Q: What does ωB97M-V/SMD//B3LYP-D4 give for Hf-O acid hydrolysis TS with H3O⁺ in water, Hf(OH)3-OHf(OH)3 cluster model of HfO2 (2 further explicit waters, etchant at 1 mol/L, hydrolysis; at this point: Hf-O breaks)?
A: The Wiberg index of the scissile Hf–O bond to the leaving group is 0.07, the IAO net charge q(Hf) of the central atom is 1.90 e and the charge of the departing O atom in the intrinsic atomic orbital basis is -0.80 e.